free-standing (101) slab of tetragonal (P42/nmc) Hf0.5Zr0.5O2 with 6 cation layers, indexed on the 3.6 × 3.6 × 5.2 Å cell, Hf and Zr in alternate planes, clean, 1 Zn-for-Hf substitution and 1 O vacancy per surface cell of 45 Å², dopants in the middle layers
functional: r2SCAN+rVV10
remark: not checked against measurements; the doped film is only metastable
average bond-vector change from doping in the 1-from-surface cation layer, both-face mean: 0.20 angstrom
average bond-vector change from doping in the 2-from-surface cation layer, both-face mean: 0.27 angstrom
average bond-vector change from doping in the 3-from-surface cation layer, both-face mean: 0.23 angstrom

freestanding (110)-oriented rutile TiO2 (P42/mnm) film 6 cation layers thick, 2×1 supercell, non-passivated, 2 Lu_Ti and 1 V_O in each 38 Å² cell, dopants placed in the interior (middle) layers
functional: r2SCAN+rVV10
remark: not checked against measurements
average bond-vector change from doping in the 1-from-surface cation layer, both-face mean: 0.03 angstrom
average bond-vector change from doping in the 2-from-surface cation layer, both-face mean: 0.10 angstrom
average bond-vector change from doping in the 3-from-surface cation layer, both-face mean: 0.59 angstrom

m-HfO2 (-111) slab in vacuum (P21/c, 6 cation layers), 2 H2O per face per 44 Å² cell, 2 La_Hf and 1 O vacancy, surface-layer dopants
functional: r2SCAN+rVV10
remark: not checked against measurements; includes a lasting rearrangement of the host
mean change on doping in the bond vectors of cation layer 1, counted from the face near the dopants: 0.54 angstrom
mean change on doping in the bond vectors of cation layer 2, counted from the face near the dopants: 0.09 angstrom
mean change on doping in the bond vectors of cation layer 3, counted from the face near the dopants: 0.02 angstrom
mean change on doping in the bond vectors of cation layer 4, counted from the face near the dopants: 0.01 angstrom
mean change on doping in the bond vectors of cation layer 5, counted from the face near the dopants: 0.00 angstrom
mean change on doping in the bond vectors of cation layer 6, counted from the face near the dopants: 0.01 angstrom

freestanding anatase (I41/amd) TiO2 (101) slab with 6 cation layers, 2 × 1 lateral supercell, no passivation, Be_Ti ×1 and V_O ×1 per 39 Å² cell, dopants in the outermost cation plane
functional: r2SCAN+rVV10
remark: not checked against measurements
mean change on doping in the bond vectors of cation layer 1, counted from the face near the dopants: 0.47 angstrom
mean change on doping in the bond vectors of cation layer 2, counted from the face near the dopants: 0.11 angstrom
mean change on doping in the bond vectors of cation layer 3, counted from the face near the dopants: 0.05 angstrom
mean change on doping in the bond vectors of cation layer 4, counted from the face near the dopants: 0.02 angstrom
mean change on doping in the bond vectors of cation layer 5, counted from the face near the dopants: 0.01 angstrom
mean change on doping in the bond vectors of cation layer 6, counted from the face near the dopants: 0.01 angstrom

free-standing α-Al2O3 in the corundum structure (R-3c, (10-10) slab, thickness = 8 cation layers), indexed with a 4.8 × 4.8 × 13.0 Å unit cell, 2×1 lateral cell, unpassivated faces, 2 Mg at Al sites plus 1 vacant O site per 123 Å² cell, dopants in the innermost layers
functional: r2SCAN+rVV10
remark: not checked against measurements
average bond-vector change from doping in the 1-from-surface cation layer, both-face mean: 0.19 angstrom
average bond-vector change from doping in the 2-from-surface cation layer, both-face mean: 0.22 angstrom
average bond-vector change from doping in the 3-from-surface cation layer, both-face mean: 0.18 angstrom
average bond-vector change from doping in the 4-from-surface cation layer, both-face mean: 0.11 angstrom

free-standing (101) slab of tetragonal (P42/nmc) Hf0.5Zr0.5O2 with 6 cation layers, indexed on the 3.6 × 3.6 × 5.2 Å cell, Hf and Zr in alternate planes, clean, 2 In-for-Hf substitution and 1 O vacancy per surface cell of 45 Å², dopants in the middle layers
functional: r2SCAN+rVV10
remark: not checked against measurements; the doped film is only metastable
average bond-vector change from doping in the 1-from-surface cation layer, both-face mean: 0.18 angstrom
average bond-vector change from doping in the 2-from-surface cation layer, both-face mean: 0.27 angstrom
average bond-vector change from doping in the 3-from-surface cation layer, both-face mean: 0.23 angstrom

free-standing (101) slab of tetragonal (P42/nmc) HfO2 with 6 cation layers, clean film indexed on a 3.6 × 3.6 × 5.2 Å cell, 1 Y_Hf with 1 interstitial H per 45 Å² surface supercell, dopants in the outer cation layer
functional: r2SCAN+rVV10
remark: not checked against measurements; the doped film is only metastable
mean change on doping in the bond vectors of cation layer 1, counted from the face near the dopants: 0.23 angstrom
mean change on doping in the bond vectors of cation layer 2, counted from the face near the dopants: 0.12 angstrom
mean change on doping in the bond vectors of cation layer 3, counted from the face near the dopants: 0.05 angstrom
mean change on doping in the bond vectors of cation layer 4, counted from the face near the dopants: 0.02 angstrom
mean change on doping in the bond vectors of cation layer 5, counted from the face near the dopants: 0.01 angstrom
mean change on doping in the bond vectors of cation layer 6, counted from the face near the dopants: 0.01 angstrom

a free-standing (10-10) film of 6 cation layers cut from wurtzite (P63mc) ZnO, 2×1 cell, bare, doped with 1 Ca for Zn per 34 Å² cell, dopants in the second cation layer
functional: r2SCAN+rVV10
remark: not checked against measurements
mean change on doping in the bond vectors of cation layer 1, counted from the face near the dopants: 0.08 angstrom
mean change on doping in the bond vectors of cation layer 2, counted from the face near the dopants: 0.17 angstrom
mean change on doping in the bond vectors of cation layer 3, counted from the face near the dopants: 0.08 angstrom
mean change on doping in the bond vectors of cation layer 4, counted from the face near the dopants: 0.03 angstrom
mean change on doping in the bond vectors of cation layer 5, counted from the face near the dopants: 0.02 angstrom
mean change on doping in the bond vectors of cation layer 6, counted from the face near the dopants: 0.01 angstrom